Simulation summary

r²SCAN predicts that monoclinic SrCa₄O₅ in C2/m has a magnetic moment per atom of 0.00 Bohr magnetons per atom.
r2SCAN+rVV10 gives orthorhombic BiSb₃Se₆ in Pmc2₁ a magnetic moment per atom of 0.00 Bohr magnetons per atom.
r2SCAN+rVV10 gives Cs2CaCl4 in I4/mmm a magnetic moment per atom of 0.00 Bohr magnetons per atom.
r²SCAN gives tetragonal Er₂Cu₄P₅ in I4/mmm (remark: 4f moments left out) a magnetic moment per atom of 0.00 Bohr magnetons per atom.
r²SCAN predicts that trigonal Bi₂MnO₆ in P312 has a magnetic moment per atom of 0.00 Bohr magnetons per atom.
r²SCAN gives RbLuS2 in R-3m a magnetic moment per atom of 0.00 Bohr magnetons per atom.
HSE06+D3 gives trigonal KLiBi₂O₆ in P-31m a magnetic moment per atom of 0.00 Bohr magnetons per atom.
r²SCAN predicts that ScNiP in P63/mmc has a magnetic moment per atom of 0.00 Bohr magnetons per atom.
r²SCAN predicts that cubic Laves phase CuBe₂ has a magnetic moment per atom of 0.00 Bohr magnetons per atom.
r2SCAN+rVV10 predicts that hexagonal PtB (platinum monoboride) in P-6m2 has a magnetic moment per atom of 0.00 Bohr magnetons per atom.
GGA-PBE predicts that hexagonal LiLaGe in P-62m has a magnetic moment per atom of 0.00 Bohr magnetons per atom.
r²SCAN gives hexagonal Ba₃Ca₃IrPt₂ in P-62m a magnetic moment per atom of 0.00 Bohr magnetons per atom.
r2SCAN+rVV10 gives HfNCl in R-3m a magnetic moment per atom of 0.00 Bohr magnetons per atom.
r²SCAN gives ilmenite sodium niobate a magnetic moment per atom of 0.00 Bohr magnetons per atom.
GGA-PBE gives rocksalt yttrium monotelluride in Fm-3m a magnetic moment per atom of 0.00 Bohr magnetons per atom.
GGA-PBEsol predicts that orthorhombic YBiO₂Br₂ in Pmma has a magnetic moment per atom of 0.00 Bohr magnetons per atom.
r²SCAN predicts that trigonal BaAlSiH in P3m1 has a magnetic moment per atom of 0.00 Bohr magnetons per atom.
r²SCAN predicts that trigonal SrZn₂P₂ in P-3m1 has a magnetic moment per atom of 0.00 Bohr magnetons per atom.
r2SCAN+rVV10 predicts that rhombohedral CsSnF₃ (cesium tin fluoride) in R3m has a magnetic moment per atom of 0.00 Bohr magnetons per atom.
r²SCAN gives orthorhombic YAl₄ in Cmmm a magnetic moment per atom of 0.00 Bohr magnetons per atom.
r²SCAN gives cubic HoCu₄Cd in F-43m (remark: 4f moments left out) a magnetic moment per atom of 0.00 Bohr magnetons per atom.
r²SCAN gives hexagonal NaCuSe in P6₃/mmc a magnetic moment per atom of 0.00 Bohr magnetons per atom.
r2SCAN+rVV10 predicts that trigonal NaYCdF₆ in P3 has a magnetic moment per atom of 0.00 Bohr magnetons per atom.
r²SCAN predicts that rhombohedral ErCuH in R-3m (remark: 4f moments left out) has a magnetic moment per atom of 0.00 Bohr magnetons per atom.